First-principles data

r²SCAN+rVV10 predicts that the etch step (*Si)2(*SiH)GeH → the surface without it + GeH2(g) (GeH2 leaving, with its neighbour's H) on H-covered Si₀.₅Ge₀.₅(100) surface (2×1, 1 H on each dimer atom) (at the Ge that starts bonded to H at 1.54, Si at 2.40, Si at 2.41 and Si at 2.44 Å, whose 2.41 Å bond breaks, whose 2.40 Å bond breaks, whose 2.44 Å bond breaks, 1.22 nm² cell) (remark: one random arrangement of the alloy; the saddle covers only part of the step) has a Ge-H distance at the transition state (a bond that the reaction forms) of 1.95 Å, a silicon–hydrogen separation in the transition state for the bond that breaks of 1.57 angstrom, a Ge-Si distance at the transition state (a bond that the reaction breaks, shortest of 3) of 2.39 Å, a Ge-Si distance at the transition state (a bond that the reaction breaks, longest of 3) of 3.06 Å and a lower bound for the imaginary wavenumber at the transition state of 356 cm-1.